We ran harmonic transition-state theory on optB88-vdW//rev-vdW-DF2 on CF* → C* + F* on O-precovered Ru(0001) (3.9 O atoms/nm²) (cell cross-section 1.02 nm^2) (remark: the same calculation in rev-vdW-DF2 missed its lab check on clean surfaces' barriers) and found that its log10 of the forward rate constant in s⁻¹ at 200 °C is 1.2, its log10 of the forward rate constant in s⁻¹ at 300 °C is 3.3, its log10 of the forward rate constant in s⁻¹ at 400 °C is 4.7 and its log₁₀(k_−1/s⁻¹), reverse step, per site with θ = 1 for each reacting adsorbate, T = 300 °C is 1.6.